Simulation summary

r2SCAN run on CsNiH [Cmcm, no. 63], using the FrNiH cell parameters finished: DOS within ~0.2 eV of E_F = 0.341 states/eV per atom
PET-OMat-S (machine-learned potential) run on Ba2ZrFeO6 [Fm-3m, no. 225] finished: atomic volume = 14.1 Å³/atom
PBEsol run on Nb5Ni [Cmmm, no. 65], (001) in-plane biaxial strain of +1% finished: frequency of the lowest Γ-point optical mode (negative values denote imaginary frequencies) = 99.70 1/cm
DD-r²SCANH run on SrBi2O4 [C2/m, no. 12] finished: calculated electronic band gap = 4.55 eV